First-principles data

amorphous Al–Ge–O (19 at.% Al, 17.5 at.% Ge and 63.5 at.% O) by DFT (r2SCAN) (remark: a learned potential made the glass) => static k value 8.413
amorphous Y–Hf–Zr–O (17 at.% Y, 9.8 at.% Hf, 9.4 at.% Zr and 63.8 at.% O) by DFT (r2SCAN) (remark: a learned potential made the glass) => static k value 19.348
amorphous Ta–Ba–O (26.3 at.% Ta, 3.9 at.% Ba and 69.7 at.% O) by DFT (r2SCAN) (remark: a learned potential made the glass) => static k value 18.887
amorphous Ga–In–Sn–Zn–O (12.4 at.% Ga, 11.6 at.% In, 8.4 at.% Sn, 7.6 at.% Zn and 60.2 at.% O) by DFT (r2SCAN) (remark: a learned potential made the glass) => static k value 13.580